DFT results

GGA-PBEsol gives BaTeSe2 (No. 99) (-2% (001) biaxial strain) (remark: without LO-TO splitting) a top optical phonon of 147 cm-1. PET-MAD-S 1.6 (machine-learned potential) predicts that Ge2Sn4SiC (No. 38) (+1.6% axial strain in the [100] direction) (remark: without LO-TO splitting) has a top optical phonon of 521 cm-1. r²SCAN predicts that K2Li2HfSe4 (C2/m) (remark: without LO-TO splitting) has a top optical phonon of 429 cm-1. rVV10 predicts that NiC2N2SeS (No. 8) (+3% axial strain in the [010] direction) (remark: without LO-TO splitting) has a top optical phonon of 2107 cm-1. PET-OMAD-S+D3(BJ) (machine-learned potential) predicts that LuScTe2BrCl (Pmm2) (remark: without LO-TO splitting) has a top optical phonon of 282 cm-1. vdW-DF-C09 predicts that LaWN2 (No. 123) (remark: without LO-TO splitting) has a top optical phonon of 630 cm-1. PET-OMAD-S (machine-learned potential) gives MgLaCu2 (No. 225) (+2.4% (111) biaxial strain) (remark: without LO-TO splitting) a top optical phonon of 223 cm-1. MACE-MPA-0 (machine-learned potential) gives Ta10AgAu (No. 12) (remark: without LO-TO splitting) a top optical phonon of 156 cm-1. GGA-PBEsol predicts that MgZrFe4 (No. 216) (remark: without LO-TO splitting) has a top optical phonon of 340 cm-1. HSEsol predicts that ScGe (No. 63) (remark: without LO-TO splitting) has a top optical phonon of 278 cm-1. r²SCAN predicts that Rb2AgRhH6 (No. 164) (-3% (0001) biaxial strain) (remark: without LO-TO splitting) has a top optical phonon of 1841 cm-1. MACE-MPA-0 (machine-learned potential) gives LiBa2AgBr6 (No. 146) (remark: without LO-TO splitting) a top optical phonon of 166 cm-1. r2SCAN+D3(BJ) predicts that 1T-VSe2 (P-3m1) (+3% shear strain between [1-100] and [11-20]) (remark: without LO-TO splitting) has a top optical phonon of 316 cm-1. GGA-PBEsol predicts that Al3NP2 (No. 115) (remark: without LO-TO splitting) has a top optical phonon of 571 cm-1. r²SCAN predicts that Rb2AuCl (No. 160) (remark: without LO-TO splitting) has a top optical phonon of 124 cm-1. GGA-PBEsol predicts that BaPt2Zn2 (No. 139) (P = 1 GPa) (remark: without LO-TO splitting) has a top optical phonon of 177 cm-1.